Computed values

Within r2SCAN+rVV10, Bi$_2$Sr$_2$Ba (space group P$\bar{3}$m1) (at 600 K) is found to have a cubic forces at classical thermal displacements percent of harmonic of 30, a four phonon percent of heat carrying phonons scattering of 13 and a tunnelling percent of conductivity of 10.
Within DFT (r2SCAN), B$_2$CS (space group I$\bar{4}$2d) (at 600 K) is found to have a cubic forces at classical thermal displacements percent of harmonic of 13, a four phonon percent of heat carrying phonons scattering of 5 and a tunnelling percent of conductivity of 1.
Within r2SCAN+U, Mn$_2$BiO$_5$ (space group Pbam) (at 600 K) is found to have a cubic forces at classical thermal displacements percent of harmonic of 19, a four phonon percent of heat carrying phonons scattering of 13 and a tunnelling percent of conductivity of 23.
Within r2SCAN+rVV10, BaY2S4 (space group Cmcm) (at 600 K) is found to have a cubic forces at classical thermal displacements percent of harmonic of 26, a four phonon percent of heat carrying phonons scattering of 17 and a tunnelling percent of conductivity of 13.